| Crystal | Space group | Method | Remark | ΔH_f [eV per atom] |
|---|---|---|---|---|
| trigonal TiW₄Si₃C₈ | P3m1 | BLYP | doubtful: it includes the strain energy of another functional's geometry | 0.1 |
| monoclinic Cu₃AuIn₅Sn₃ | Cm | PBEsol | - | -0.1 |
| monoclinic CsScSe₂ | C2/c | HSE06 | doubtful: it includes the strain energy of another functional's geometry | -1.7 |
| tetragonal Ca₂TiO₄ | P4₁22 | HSE06 | - | -3.2 |